Within r2SCAN meta-GGA, cobalt nickel germanide (Co<sub>4</sub>Ni<sub>15</sub>Ge) (space group P4/mmm) is found to have a magnetic moment per atom of 0.9 μB/atom.

Within r2SCAN+rVV10, sodium manganese hafnium telluride (Na<sub>2</sub>MnHf<sub>2</sub>Te<sub>6</sub>) (space group C2/m) is found to have a magnetic moment per atom of 0.0 μB/atom.

intermetallic CrFe<sub>5</sub>Ir<sub>6</sub> (space group Immm) was studied in r2SCAN meta-GGA, where its magnetic moment per atom equals 0.0 μB/atom.

intermetallic Co<sub>2</sub>Zn<sub>11</sub> (space group I-43m) was studied in r2SCAN meta-GGA, where its magnetic moment per atom equals 0.1 μB/atom.

Within r2SCAN+U, CrRuO₄ (space group I4₁md) is found to have a magnetic moment per atom of 0.0 μB/atom.

Within r2SCAN meta-GGA, strontium silver platinum oxide (Sr<sub>2</sub>AgPtO<sub>6</sub>) (space group P2<sub>1</sub>/c) is found to have a magnetic moment per atom of 0.3 μB/atom.

Within r2SCAN meta-GGA, Fe13Ge3 (space group Amm2) is found to have a magnetic moment per atom of 2.1 μB/atom.

Within r2SCAN meta-GGA, intermetallic Co<sub>3</sub>Zn<sub>5</sub> (space group Cmmm) is found to have a magnetic moment per atom of 0.6 μB/atom.

Within r2SCAN meta-GGA, intermetallic VMo<sub>4</sub>Ir<sub>5</sub> (space group P4/mmm) is found to have a magnetic moment per atom of 0.0 μB/atom.

potassium barium vanadium fluoride (KBaVF<sub>6</sub>) (space group P3m1) was studied in r2SCAN+U, where its magnetic moment per atom equals 0.2 μB/atom.

Within r2SCAN+U+rVV10, V<sub>2</sub>BrCl<sub>3</sub> (space group C2/m) is found to have a magnetic moment per atom of 0.0 μB/atom.

Within r2SCAN meta-GGA, calcium ruthenium niobium oxide (Ca<sub>2</sub>RuNbO<sub>6</sub>) (space group P2<sub>1</sub>/m) is found to have a magnetic moment per atom of 0.1 μB/atom.

Within r2SCAN meta-GGA, intermetallic GdIrZn<sub>4</sub> (space group F-43m) is found to have a magnetic moment per atom of 0.0 μB/atom.

K4Ce3InSe8 (space group R-3m) was studied in r2SCAN+rVV10, where its magnetic moment per atom equals 0.2 μB/atom.

cerium indium carbide (Ce<sub>3</sub>InC) (space group Pm-3m) was studied in r2SCAN meta-GGA, where its magnetic moment per atom equals 0.5 μB/atom.

indium chromium bromide (In<sub>2</sub>CrBr<sub>4</sub>) (space group I4/mmm) was studied in r2SCAN+U+rVV10, where its magnetic moment per atom equals 0.6 μB/atom.

Within r2SCAN meta-GGA, Rb3HgPd2F9 (space group P-3m1) is found to have a magnetic moment per atom of 0.0 μB/atom.

Cr<sub>2</sub>Zr<sub>2</sub>Ge<sub>2</sub>C (space group C2/m) was studied in r2SCAN meta-GGA, where its magnetic moment per atom equals 0.0 μB/atom.

Within r2SCAN+rVV10, thallium chromium plutonium selenide (Tl<sub>3</sub>Cr<sub>2</sub>PuSe<sub>6</sub>) (space group C2/m) is found to have a magnetic moment per atom of 0.9 μB/atom.

Within r2SCAN+rVV10, cesium copper americium chloride (Cs<sub>2</sub>CuAmCl<sub>6</sub>) (space group Fm-3m) is found to have a magnetic moment per atom of 0.6 μB/atom.

Within r2SCAN+U, yttrium magnesium cobalt oxide (YMg<sub>30</sub>CoO<sub>32</sub>) (space group P4/mmm) is found to have a magnetic moment per atom of 0.0 μB/atom.

potassium lithium chromium chloride (K<sub>3</sub>LiCr<sub>2</sub>Cl<sub>9</sub>) (space group P-3m1) was studied in r2SCAN+U, where its magnetic moment per atom equals 0.5 μB/atom.

Within r2SCAN+rVV10, francium cobalt sulfide (Fr<sub>2</sub>Co<sub>3</sub>S<sub>4</sub>) (space group Ibam) is found to have a magnetic moment per atom of 0.0 μB/atom.

Within r2SCAN meta-GGA, NbFePd₄ (space group Pmmm) is found to have a magnetic moment per atom of 0.0 μB/atom.